Simulation summary

## protolytic elimination of HCl from IrCl(CO)3 + HI to form IrI(CO)3 in the gas phase
ωB97X-D3(BJ) results
Ir-Cl distance (reacting bond in the first reactant): 2.33 Å
Ir-Cl Mayer bond order (reacting bond in the first reactant): 0.75
Hirshfeld charge on the Ir in the first reactant: 0.00 e
H-I distance (reacting bond in the second reactant): 1.61 Å
H-I Mayer bond order (reacting bond in the second reactant): 0.99